trigonal SrYPt$_2$Zn$_2$ (space group P-3m1) / DFT-r2SCAN / softest optical mode frequency at q = 0 (negative if unstable): 64.35 cm^-1
monoclinic Li$_5$H$_4$F (space group C2/m) / PET-MAD-S 1.6 (machine-learned potential) / softest optical mode frequency at q = 0 (negative if unstable): 234.9 cm^-1
Hf2SnS2Se4 (space group P3m1), -1.5% biaxial strain in the (0001) plane / PET-OMAD-S+D3(BJ) (machine-learned potential) / softest optical mode frequency at q = 0 (negative if unstable): 25.36 cm^-1
Ba4PbTeSe4 (space group I4/m) / DFT-PBEsol / softest optical mode frequency at q = 0 (negative if unstable): 33.89 cm^-1 / direction-averaged optical dielectric constant: 7.389 / long-wavelength refractive index n$_∞$ averaged over polarisation directions: 2.718 / signed birefringence (n$_ε$ − n$_ω$): 0.407